With r²SCAN, we obtain for a complex of a vacant S site and a N-for-S substitution in molybdenite (MoS₂) (P6₃/mmc, no. 194) (2H polytype, at the measured lattice, charge 0, Cs but nearly C3v symmetry, local vibrational mode: the highest of 3) a harmonic ¹⁴N → ¹⁵N isotope shift for the defect N atom of -21.7 1/cm.
With r²SCAN, we obtain for interstitial Co in MgZnO2 (Pmc21) (an ordered alloy) (remark: a lower state may be missing) a number of unpaired spins in charge state +2 of 3, a number of unpaired spins in charge state +1 of 2, a number of unpaired spins in charge state 0 of 1, a Co site-projected magnetic moment inside the PAW augmentation sphere, defect charge +2 of 2.61 Bohr magnetons, a Co site-projected magnetic moment inside the PAW augmentation sphere, defect charge +1 of 1.87 Bohr magnetons and a Co site-projected magnetic moment inside the PAW augmentation sphere, defect charge 0 of 1.11 Bohr magnetons.
With r²SCAN, we obtain for ZnTe (F-43m) with 6.25% of the Zn atoms replaced by Cu (1.1×10²¹ cm⁻³) (ordered neutral dopants, r2SCAN+rVV10 lattice parameters of the pristine host, spin-orbit coupling neglected) (remark: the same calculation in HSE06 missed its lab check) a calculated hole-induced band gap change in the pristine host (jellium model, equal carrier density) of 0.020 eV, an upward shift of the absorption onset energy (pristine host, same hole density, uniform neutralising background) of 0.472 eV, an optical effective mass m*_opt of the dopant-free host with as many holes and a uniform neutralizing background of 0.547 m0 and an unscreened plasma energy of the undoped host at the same hole concentration with a jellium background of 1.67 eV.
Calculations on an ordered monolayer of the carboxylic acid C13H10O2 (R-COOH → RCOO* + ½ H2, R = biphenyl-4-yl) on pristine Al(111) (molecules packed at 4.84 per nm², 2 to a cell) with rev-vdW-DF2 (remark: this kind of calculation missed its lab check; such changes were mostly too negative; a thicker slab binds a little more weakly) yield a Φ_coated − Φ_uncoated of -1.58 eV.
Calculations on tetragonal (P42/nmc) ZrO2 with La on 12.5% of the cation sites and W on 6.25% of the cation sites (stress-free, one quasi-random Zr26La4W2O64 cell) with GGA-PBEsol (remark: the same calculation in r2SCAN+rVV10 missed its lab check; the tetragonal cell is distorted, and is tetragonal only on average) yield an energy above the polar orthorhombic phase (Pca2_1) of -34.0 meV per formula unit.
With r²SCAN ΔSCF on r²SCAN+rVV10 geometries, we obtain for a C atom (bonded to O and 3 C; one of 4 alike) of intact adsorbed Hf(OtBu)4 on Ru(0001), with a quarter layer of O in hcp hollows (2×2) (coverage 0.57 per nm²) (remark: not checked against measurements; a bond of the surface opens) a core-level C 1s binding-energy shift (relative to C bonded to O and 3 C in gaseous Hf(OtBu)4, after adding the adsorbate-free surface's work function) of -0.36 eV, an initial-state part of the C 1s shift (relative to C bonded to O and 3 C in gaseous Hf(OtBu)4, after adding the adsorbate-free surface's work function) of 1.03 eV and a final-state (screening) part of the C 1s shift (relative to C bonded to O and 3 C in gaseous Hf(OtBu)4, after adding the adsorbate-free surface's work function) of -1.39 eV.
Calculations on N at a vacancy trap on the Al sublattice of tetragonal Al₃Nb (I4/mmm, no. 139) (lowest-energy Al site, N coordinated by 3 Al and 2 Nb, vacancy formation energy included, N referenced to N₂ gas and Al to the pure element) with r²SCAN (remark: not checked against measurements) yield an E_sol (no ZPE) of 1.78 eV and a zero-point-corrected energy of solution ΔE_sol of 1.80 eV.
Calculations on an ordered monolayer of the amine C10H6F17N (R-NH2 → RNH2*, R = 1H,1H,2H,2H-perfluorodecyl) on pristine Ni(111) (molecules packed at 2.4 per nm², 1 to a cell) with optB88-vdW on rev-vdW-DF2 geometries (remark: not checked against measurements) yield a grafting energy per molecule from the vapour onto the ungrafted surface (favourable when negative) of -2.28 eV.
Calculations on Ti-doped InAs (F-43m, 5.6×10²⁰ cm⁻³, 3.12% of In sites substituted) (neutral-dopant supercell, cell held at the pristine r2SCAN+rVV10 lattice, point symmetry -42m at the site, spin-orbit coupling omitted) with LAK on r²SCAN geometries (remark: not checked against measurements; another form is close in energy, and other methods may prefer it; other states lie between the host-like edges) yield a calculated energy gap between the highest occupied and lowest unoccupied bands of the doped cell on the k-point mesh of 0.219 eV.
With r²SCAN+rVV10, we obtain for an unsupported (001) nanosheet comprising 6 cationic layers of orthorhombic Pca21-ZrO₂ (polar axis ∥ c, 1×2 cell (53 Å²), per cell: 2 OH⁻ added on the (+) face, as many H⁺ on the (−) face, 2 mid-film Zr replaced by Lu, 1 O vacancy) (remark: not checked against measurements; the doped film is only metastable; sensitive to the arrangement of H; the k-mesh can miss a band edge; 4f levels left out) an ionization potential of the positively poled surface of 6.60 eV, an ionisation energy at the polarisation's negative face of 7.06 eV, a depth of the conduction band minimum below the vacuum level of the positive polar face of 2.59 eV, a P− surface electron affinity of 3.05 eV and a calculated electronic band gap (counting any surface states) of 4.01 eV.
Calculations on an H atom (neighbours Ga at 1.65 Å (which has 4 O), In at 2.16 Å (5 O); nearest O at 2.73 and 2.73 Å) at an O vacancy holding one H (charge +1; as H on metal; the missing O was bonded to 2 In, 1 Ga and 1 Zn; nearest metals Ga at 1.7 Å, In at 2.2 Å, In at 2.5 Å, Zn at 2.5 Å and Ga at 3.2 Å) in amorphous indium gallium zinc oxide with an atomic ratio of In:Ga:Zn = 2:1:3 with r²SCAN (remark: such values missed their lab check, which had only other elements; a learned potential made the glass) yield a quadrupolar coupling C_Q(²H) of 0.059 MHz and a ηQ of 0.29.
Calculations on an In atom (bonded to 6 O; 3.02 Å from the defect) at an O vacancy holding two H (charge 0; as two H on metals; the missing O was bonded to 3 In; nearest metals In at 1.8 Å, In at 2.2 Å, In at 2.3 Å, In at 3.1 Å and In at 3.3 Å) in amorphous In-Zn oxide (In:Zn = 5:1) with r²SCAN (remark: not checked against measurements; a learned potential made the glass; includes a lasting rearrangement of the glass; with the core hole its sign may differ) yield a ΔEB(In 1s, initial state) with respect to the pristine-film In average of -0.12 eV and an In 1s binding energy shift in the initial-state approximation, relative to the same atom without the defect of -0.07 eV.
Calculations on sulfur on the oxygen site near the a-HfO₂/1L-WS₂ interface (a-HfO₂ side, 6.0 Å from interface 1, site with 3 Hf nearest neighbors) with HSE06+D3(BJ) (remark: one site in one model) yield a spin-only total magnetic moment of the supercell, charge state 0 of 0.00 Bohr magnetons, a shortest bond distance from the S atom, to a neighbouring Hf, charge state 0 of 2.439 Å and an IAO partial charge on S (charge state 0) of -0.41 e.
Calculations on Cd-doped GaAlAs₂ (P-4m2, 1.4×10²¹ cm⁻³, 12.5% of Al sites substituted) (long-range-ordered alloy, regularly spaced neutral dopants, constrained to the pristine r2SCAN cell, no SO coupling) with HSE06 on r²SCAN geometries (remark: this method missed its lab check) yield a BM shift (undoped host, RBA, same hole density p) of 0.389 eV, a m_opt (pristine host, rigid-band model, equal hole density) of 0.494 m0 and an unscreened Drude plasma frequency of the pure host with equivalent rigid-band hole doping of 1.95 eV.
With RPBE on r²SCAN geometries, we obtain for a Ga-for-B substitution in hexagonal TiB₂ (P6/mmm, no. 191) (element-rich limits at μi = μi(pure element) or where a vacancy formation energy reaches zero, other compounds neglected) (remark: not checked against measurements; may not be converged with the cell's size) a defect formation energy of dissolved Ga, Ti-rich chemical potentials, bulk Ga reference of 2.65 eV and a defect formation energy of dissolved Ga, B-rich chemical potentials, bulk Ga reference of 4.20 eV.
Calculations on the reaction Ni(CH2CHCH)(Cp)* → Ni(Cp)* + CH2CHCH* on Ni/Si-terminated NiSi(010) (axes b < a < c) with harmonic transition-state theory on rev-vdW-DF2 (remark: this method missed its lab check on barriers; an adsorbate's ring lies on the surface, and has nearly left its metal) yield a log10 k_fwd (s⁻¹) at 200 °C of 6.8, a log10 k_fwd (s⁻¹) at 300 °C of 7.9 and a log10 k_fwd (s⁻¹) at 400 °C of 8.7.
Calculations on a Zn atom (bonded to 4 O; to 5 O without the defect; 2.27 Å from the defect) at an O vacancy holding one H (charge -1; as H on metal; the missing O was bonded to 2 Ga and 2 Zn; nearest metals Zn at 1.3 Å, Ga at 1.9 Å, Ga at 2.4 Å, Zn at 2.5 Å and Zn at 2.9 Å) in amorphous indium gallium zinc oxide with an atomic ratio of In:Ga:Zn = 1:1:4 with r²SCAN (remark: not checked against measurements; a learned potential made the glass; metals trap two of the electrons, and in HSE06 such forms are almost never as stable as charge +1; without the cell's charged background, about 0.2 eV higher per unit of positive charge; with the core hole its sign may differ) yield a ΔEB(Zn 1s, initial state) with respect to the pristine-film Zn average of 0.31 eV and a Zn 1s binding energy shift in the initial-state approximation, relative to the same atom without the defect of 0.40 eV.
With HSE06 (partly with r²SCAN force constants) + T-matrix and Boltzmann transport, we obtain for a La-for-C substitution in 4H-SiC (P6₃mc, no. 186) (4H, La displaced from the h C lattice site, +2 charge state, 1 unpaired electron, no free-carrier scattering, directional average) (remark: the same calculation in r2SCAN missed its lab check on dopants that give free carriers; the defect's scattering is probably a little low; leaves out scattering by the defect's spin or reorientation; rough, as it's largely extrapolated to long waves; from a small supercell, whose images affect the defect strongly) a lattice thermal conductivity at 300 K for a defect concentration of 1 × 10²¹ cm⁻³ of 36.0 W/mK.
With PBEsol ΔSCF on HSE06 geometries, we obtain for an O atom (bonded to 1 Si at 1.60 Å and 1 Ga at 1.83 Å with an angle of 126°; 5.1 Å from the defect's centre; 0.9 Å into the amorphous SiO2 from the interface) at an N vacancy (charge -1; 3.4 Å into the GaN from the interface) in a stack of SiO2 on GaN(1-100) (remark: atoms' shifts narrowly missed their lab check; one small model of the interface) an O 1s core-level shift (CLS) referenced to the same atom in the defect-free cell of -0.45 eV, a ΔEB^initial(O 1s) vs. the same atom without the defect of -0.44 eV and a final-state term of ΔEB(O 1s) relative to the same atom in the defect-free model of -0.01 eV.
With PBEsol (partly with r²SCAN force constants) + T-matrix and Boltzmann transport, we obtain for an Ag-for-Ga substitution in rhombohedral GaInZnO₄ (R3m, no. 160) (ordered structural model, uncharged defects at 1 × 10²⁶ m⁻³, orientation-averaged) (remark: the same calculation in r2SCAN missed its lab check; the real, disordered material conducts heat much less well) a phonon thermal conductivity at 300 K with the defect's mass mismatch but unchanged force constants of 22.2 W/mK and a lattice thermal conductivity at 300 K with defect scattering from force-constant changes only of 19.5 W/mK.
Calculations on the aqueous conversion of [TiCl2(OH)2(H2O)2]⁻ (distorted octahedral, doublet) to [TiCl2(OH)2(H2O)]⁻ (trigonal bipyramidal, doublet) (atom balance closed with H2O(liq)) with ωB97M-V/SMD//B3LYP-D4 with no outer waters (remark: not checked against measurements) yield a standard ΔG at 25 °C of 0.1 kJ mol⁻¹.
Calculations on a bilayer of WSSe (S-W-Se from the bottom) on WSSe (Se-W-S from the bottom) with its upper layer shifted 1/6 of the cell's long diagonal from AbA AbA stacking (under a vertical pressure of 8 GPa, sites lettered from the bottom, anions in capitals, AbA BcB is at 1/3) with r²SCAN+rVV10 (remark: not checked against measurements) yield a stacking energy (enthalpy) relative to AbA BcB of 190.40 meV per unit cell, a perpendicular distance between facing atomic planes of neighbouring layers of 2.896 Å and an electrostatic potential jump from the vacuum below to the vacuum above of -33.7 mV.
Calculations on the band of the symmetric Hf-O stretch of O bonded to two Al and Hf (mixed with the skeletal bend at Al bonded to six O; symmetric Al-O stretch of O bonded to two Al and Hf; one mode per cell) at the reacting site after the step O-H* + (O)2HfCl2* → (O)3HfCl* + HCl (earlier: HfCl4 binds at O-H and loses Cl as HCl, then the grafted group loses Cl as HCl to another O-H) on hydroxylated α-Al2O3(0001), with 15.3 bridging OH per nm² (1.4 nm² cell) with r²SCAN+rVV10 (remark: not checked against measurements; the product may have lower forms) yield an integrated IR absorption intensity per cell, polarised along the surface normal of 170 km/mol.
Calculations on an O atom (bonded to 2 Ga and 1 Zn; 2.90 Å from the defect) at interstitial H (charge +1; as a hydroxyl; nearest metals Zn at 2.4 Å, Ga at 2.5 Å, Ga at 2.5 Å, In at 2.7 Å and In at 2.8 Å) in amorphous indium gallium zinc oxide with an atomic ratio of In:Ga:Zn = 1:4:1 with r²SCAN (remark: not checked against measurements; a learned potential made the glass; without the cell's charged background, about 0.2 eV higher per unit of positive charge; with the core hole its sign may differ) yield a ΔEB(O 1s, initial state) with respect to the pristine-film O average of -0.21 eV and an O 1s binding energy shift in the initial-state approximation, relative to the same atom without the defect of 0.12 eV.
Calculations on a Ga atom (bonded to 5 O; 4.00 Å from the defect) at an O vacancy holding one H (charge -1; as H on metal; the missing O was bonded to 3 Ga; nearest metals Ga at 1.6 Å, Ga at 1.9 Å, Ga at 2.1 Å, Ga at 3.2 Å and Ga at 3.4 Å) in glassy Ga₂O₃ with r²SCAN (remark: such values missed their lab check; a learned potential made the glass; metals trap two of the electrons) yield a C_Q(⁷¹Ga) of -10.9 MHz and a ηQ of 0.89.
With TASK on r²SCAN geometries, we obtain for N-doped CdTe (F-43m, 2.3×10²⁰ cm⁻³, 1.56% of Te sites substituted) (ordered neutral dopants, r2SCAN+rVV10 lattice parameters of the pristine host, spin-orbit coupling neglected) (remark: not checked against measurements) a band velocity at EF normalised to the undoped value after correction for band folding by the dopant array of 0.96, a spectral weight of the unfolded band at the Fermi surface of 96 %, a N contribution to the band at the Fermi level of 1.5 % and a replaced-atom character of the undoped band at the Fermi surface of 1.3 %.
Calculations on Pca2₁ ZrO₂ with 6.25% Er on cation sites, compensated by vacancies on 1.56% of O sites (biaxially strained (-2%) (001) film, single Zr₃₀Er₂O₆₃ SQS, coherent polarization reversal by exchange of the polar and nonpolar spacer layers) with HSE06 on r²SCAN+rVV10 geometries (remark: 4f levels left out) yield a calculated electronic band gap (at the transition state) of 5.10 eV.
With r²SCAN+rVV10//rev-vdW-DF2, we obtain for SiH3SiH2 adsorbed on Rh(211) precovered with 3.7 Si per nm² (1.07 nm² cell) (remark: the same calculation in rev-vdW-DF2 missed its lab check on clean surfaces; a bond is so stretched that an adsorbate may be little more than its pieces; a pose with a barely broken bond is lower; an adsorbed state may be short-lived; the clean surface was searched harder than the layer; the slab's lower magnetic state isn't used) a shift in adsorption energy vs. the clean surface (positive if weaker) of 0.16 eV.
With LAK on r²SCAN+rVV10 geometries, we obtain for 2H-MoTe₂ (space group P63/mmc) with Nb replacing 2% of the Mo atoms (2.6×10²⁰ cm⁻³) (bulk layered structure, periodically repeated neutral impurities, r2SCAN+rVV10 lattice of the pure host, spin-orbit coupling not included) (remark: not checked against measurements) a band velocity at EF normalised to the undoped value after correction for band folding by the dopant array of 0.96, a spectral weight of the unfolded band at the Fermi surface of 80 %, a Nb contribution to the band at the Fermi level of 4.0 % and a replaced-atom character of the undoped band at the Fermi surface of 1.4 %.
With HSE06 on r²SCAN geometries, we obtain for an O atom (bonded to 1 In and 2 Zn at 1.90 to 2.09 Å) in In-Zn-O in the amorphous phase (In:Zn at. ratio 1:5) (defect-free, melt-quenched sample 3) (remark: such values missed their lab check; a learned potential made the glass) a ¹⁷O quadrupole coupling C_Q (eQV_zz/h) of 2.68 MHz.
With r²SCAN+rVV10, we obtain for layered hexagonal (held flat) AlN with In on 16.7% of the cation sites and Gd on 16.7% of the cation sites (stress-free, one quasi-random Al32In8Gd8N48 cell) (remark: not checked against measurements) an a-axis length of 3.477 Å and a c of 4.554 Å.
With TASK, we obtain for near-interface V_N, Si₃N₄ on the polar faces of GaN (GaN(0001)/a-Si₃N₄, Ga face, interface 1, distance 1.2 Å into a-Si₃N₄) (remark: one site in one model; one charge is only metastable; the glass itself may hold the carrier; the same calculation in HSE06 missed its lab check) a thermodynamic charge-state transition energy (+3/+1) from the valence band top of GaN of 0.30 eV and a thermodynamic charge-state transition energy (+2/+1) from the valence band top of GaN of -0.02 eV.